Simulation summary

calcium zirconium oxide (CaZrO3) in R-3c by MACE-MPA-0 (machine-learned potential) => lowest optical phonon at the zone centre (negative if imaginary) -133.4 cm⁻¹
KAgGe2H6 in Pm by GGA-PBEsol => lowest optical phonon at the zone centre (negative if imaginary) 36.80 cm⁻¹, mean electronic relative permittivity 4.532, long-wavelength refractive index (mean over directions) 2.129
potassium lithium lead chloride (KLi2Pb2Cl8) in P-1 by PET-MAD-S 1.6 (machine-learned potential) => lowest optical phonon at the zone centre (negative if imaginary) -116.3 cm⁻¹
hafnium tantalum molybdenum germanide (HfTaMo2Ge2) in P4mm by PET-OMAD-S (machine-learned potential) => lowest optical phonon at the zone centre (negative if imaginary) 70.04 cm⁻¹
ordered Ba0.5Sr0.5In in R3m by WC => lowest optical phonon at the zone centre (negative if imaginary) 73.13 cm⁻¹
titanium platinum silicide (TiPt2Si6) in P-3m1 by PET-OMat-S (machine-learned potential) => lowest optical phonon at the zone centre (negative if imaginary) 36.87 cm⁻¹
Ba6SnSiO2 in P4/mmm by GGA-PBEsol => lowest optical phonon at the zone centre (negative if imaginary) -25.98 cm⁻¹
Ce-Y-In compound CeY2In3 in P4/mmm by GGA-PBEsol => lowest optical phonon at the zone centre (negative if imaginary) 61.74 cm⁻¹
Sr-Mg-Li-Ga compound SrMgLi2Ga2 in P-3m1 by PET-OMat-S (machine-learned potential) => lowest optical phonon at the zone centre (negative if imaginary) 84.22 cm⁻¹
In3Al3As2Sb4 in P3m1 by SG4 => lowest optical phonon at the zone centre (negative if imaginary) 23.58 cm⁻¹
Pt-Li compound PtLi5 in C2/m by SevenNet-0 (machine-learned potential) => lowest optical phonon at the zone centre (negative if imaginary) 106.1 cm⁻¹
SnSi7C3Ge5 in R3m by PET-OMat-S (machine-learned potential) => lowest optical phonon at the zone centre (negative if imaginary) 41.46 cm⁻¹
V4NO in I41md by PET-OMat-S (machine-learned potential) => lowest optical phonon at the zone centre (negative if imaginary) 163.4 cm⁻¹
NiAl3 in Pmmm by GGA-PBEsol => lowest optical phonon at the zone centre (negative if imaginary) 134.4 cm⁻¹
Ga2PAs in P-4m2, on the lattice of In2PAs by r²SCAN => lowest optical phonon at the zone centre (negative if imaginary) 99.81 cm⁻¹
ZnHg2Te3 in Cmc21 by Stillinger-Weber (force field) => lowest optical phonon at the zone centre (negative if imaginary) 42.56 cm⁻¹
Ti-Ta-Mo compound TiTa2Mo in Immm by EAM (force field) => lowest optical phonon at the zone centre (negative if imaginary) 99.66 cm⁻¹
rhombohedral S in R-3 by LDA => lowest optical phonon at the zone centre (negative if imaginary) 121.4 cm⁻¹
zirconium nickel palladium silicide (ZrNiPdSi2) in I-4m2 by HSE => lowest optical phonon at the zone centre (negative if imaginary) 106.5 cm⁻¹
Pb2Cd2BeSe5 in Cm by MACE-MPA-0 (machine-learned potential) => lowest optical phonon at the zone centre (negative if imaginary) 23.49 cm⁻¹
Co-Cu-Al compound Co2CuAl4 in I4/mmm by PET-OMat-S (machine-learned potential) => lowest optical phonon at the zone centre (negative if imaginary) 65.19 cm⁻¹
MgHg3Se2Te2 in Cmm2 by PET-MAD-S 1.6 (machine-learned potential) => lowest optical phonon at the zone centre (negative if imaginary) 11.89 cm⁻¹
Co2NiAg3 in P3m1 by MACE-MPA-0 (machine-learned potential) => lowest optical phonon at the zone centre (negative if imaginary) 35.70 cm⁻¹
LuAgOSe in P4/nmm by r²SCAN => lowest optical phonon at the zone centre (negative if imaginary) 31.10 cm⁻¹